Calculated properties

W3Si4 in I4/mmm, face: (0 0 1)
functional: r2SCAN
surface energy of the most stable (001) termination: 2.43 J m⁻²
work function Φ of the (001) surface (lowest-energy termination): 4.80 eV